Simulation summary

r²SCAN gives SrGeF6 [R-3] an ion-clamped dielectric constant (r²SCAN) of 2.23.
r²SCAN predicts that Cs1 Nd1 Te2 [R-3m] has an ion-clamped dielectric constant (r²SCAN) of 5.85.
r²SCAN gives Ba1 S4 W1 [I41/acd] an ion-clamped dielectric constant (r²SCAN) of 4.15.
r²SCAN gives Cs1 Li1 O1 [P21/c] an ion-clamped dielectric constant (r²SCAN) of 3.56.
r²SCAN predicts that Pb2HfO6 [P21/c] has an ion-clamped dielectric constant (r²SCAN) of 6.03.
r²SCAN gives La1 Na1 Se2 [R-3m] an ion-clamped dielectric constant (r²SCAN) of 5.37.
r²SCAN predicts that Ba12Zn11PdZr2S28 [Fmm2] has an ion-clamped dielectric constant (r²SCAN) of 5.79.
r²SCAN predicts that Y2O2Te (yttrium oxytelluride) [Amm2] has an ion-clamped dielectric constant (r²SCAN) of 5.61.
r²SCAN gives melilite-type Ba2ZnGe2OS6 an ion-clamped dielectric constant (r²SCAN) of 4.42.
r²SCAN predicts that Bi5 Cl4 I4 La3 O8 [Pmm2] has an ion-clamped dielectric constant (r²SCAN) of 5.35.
r²SCAN predicts that Mg1 S3 Zr1 [R-3] has an ion-clamped dielectric constant (r²SCAN) of 7.19.
r²SCAN gives Mg1 Sr1 Te2 [R-3m] an ion-clamped dielectric constant (r²SCAN) of 6.35.
r²SCAN predicts that Al1 La1 P2 [Pnma] has an ion-clamped dielectric constant (r²SCAN) of 12.01.
r²SCAN predicts that LiGeB6 [Cmce] has an ion-clamped dielectric constant (r²SCAN) of 7.88.
r²SCAN predicts that Os2ZrSi [Fm-3m] has an ion-clamped dielectric constant (r²SCAN) of 22.51.
r²SCAN gives Cs2 S4 Zn3 [Ibam] an ion-clamped dielectric constant (r²SCAN) of 4.34.
r²SCAN predicts that La1 Lu1 Se6 Si2 [R3] has an ion-clamped dielectric constant (r²SCAN) of 5.72.
r²SCAN predicts that KCu3S2 [P-3m1] has an ion-clamped dielectric constant (r²SCAN) of 5.34.
r²SCAN gives ZnBeO2 [Pna21] an ion-clamped dielectric constant (r²SCAN) of 3.53.
r²SCAN predicts that K16Cd8Te15 [P1] has an ion-clamped dielectric constant (r²SCAN) of 4.73.
r²SCAN gives Li6Ca3MgP2N8 [P1] an ion-clamped dielectric constant (r²SCAN) of 4.44.
r²SCAN predicts that F16 Te1 W3 [P1] has an ion-clamped dielectric constant (r²SCAN) of 2.70.
r²SCAN gives Ba1 H1 Lu1 O2 [P31] an ion-clamped dielectric constant (r²SCAN) of 4.17.
r²SCAN gives Cd1 Pb2 S3 [Pnma] an ion-clamped dielectric constant (r²SCAN) of 8.97.